We ran r²SCAN on the Hf5Sn3 (11-22) surface (space group P63/mcm, hexagonal) and found that its surface energy γ is 1.6 J m⁻².
We ran RPBE on the Ga2SnBi2 (103) surface (space group I4/mmm, tetragonal) (remark: perhaps lowered by a distortion) and found that its surface energy γ is 0.1 J m⁻².
We ran r²SCAN+rVV10 on GdBi31O16Se32 (space group P4mm, tetragonal) (remark: the magnetic order is undecided) and found that its maximum atomic magnetic moment μ_max is 6.97 μB.
We ran an optimally tuned hybrid (PBE-based) on ordered Hg0.5Cd0.5S (space group P3m1, trigonal) and found that its tuned short-range exact-exchange mixing parameter is 28.5 % and its ⟨r²⟩ − ⟨r⟩² of the Wannier function used for tuning is 2.68 Å².
We ran r²SCAN on Hf3Zr3Os4Hg3 (space group I4mm, tetragonal) and found that its calculated band-gap energy is 0.0 eV.
We ran r²SCAN on LiY4AlSi2 (space group C2/m, monoclinic) and found that its ΔE_f is -0.5 eV per atom.
When La3ZnAlS7 (space group P63) is calculated with HSE06, the calculated min. direct gap is 3.47 eV and the calculated electronic band gap E_g with SOC included is 3.21 eV.
When CuSeO4 (space group P-1, triclinic) is calculated with r²SCANh, the ΔE_f is -0.7 eV per atom. Measurements on CuSeO4 (phase not stated) find a formation enthalpy of -114.36 kcal/mol (298 K).
We ran HSE06 on Cs3Ca2Cl7 (space group I4/mmm) and found that its calculated min. direct gap is 6.77 eV.
When Cs2Rb3Sr2Ta2O8F3 (space group C2, monoclinic) is calculated with DD-RSH-CAM with spin-orbit coupling, the calculated smallest vertical gap relative to the band gap E_g, both from DD-RSH-CAM is 0.00 eV.
When the P4O6 (011) surface (space group P21/m, monoclinic) is calculated with r²SCAN+rVV10, the surface energy γ is 0.1 J m⁻².
When CaSn3 (space group R-3m, rhombohedral) is calculated with r²SCAN, the ΔE_f is -0.3 eV per atom. In the lab, CaSn3 (Pm-3m) shows a formation enthalpy of -180 kJ/mol.
We ran r²SCAN+rVV10 on MgCd2ZnTe4 (space group I-4, tetragonal) and found that its mean atomic volume is 33 Å^3/atom.
We ran a learned potential, harmonic, on a structure that the potential relaxed and DFT didn't on Ba3YIn2O4 (space group P-421m, tetragonal) and found that its wavenumber of the lowest-lying q = 0 optical phonon computed with an ML potential (negative for an unstable mode) is 32 cm⁻¹, its MLIP highest zone-center phonon frequency without the non-analytical correction is 662 cm⁻¹, its lowest phonon frequency at cell-doubling wavevectors from a machine-learning potential (negative if imaginary) is 17 cm⁻¹, its most negative phonon frequency (MLIP, 0 if no imaginary modes) is 0 cm⁻¹, its highest phonon frequency from a machine-learned interatomic potential is 662 cm⁻¹ and its average phonon frequency from a machine-learning interatomic potential is 192 cm⁻¹.
We ran r²SCAN on CoRhGe2 (space group P21/c, monoclinic) and found that its maximum atomic magnetic moment μ_max is 1.21 μB, its magnetization is 0.00 T, its absolute spin polarisation at the Fermi level is 0.00 % and its energy change from FM to the most stable non-FM ordering is -39 meV per magnetic atom.
When MgZnAl2As2Te2 (space group P-421m, tetragonal) is calculated with r²SCAN, the shear elastic modulus is 28 GPa and the E-modulus is 71 GPa.